Computed values

According to HSE06 on r2SCAN geometries, 3C-SiC (F-43m) with Bi on 3.7% of the Si sites (1.8×10²¹ cm⁻³) (periodic array of neutral dopants, at the undoped r2SCAN lattice, no spin-orbit coupling) (remark: not checked against measurements) has a mean energy of the Bi s level in the conduction band (above the valence band edge) of 4.63 eV, a bottom of the Bi s level in the conduction band (above the valence band edge) of 4.50 eV, a top of the Bi s level in the conduction band (above the valence band edge) of 4.74 eV, a filling of the Bi s level in the conduction band of 0.0 % and a share on Bi of the Bi s level in the conduction band of 34 %.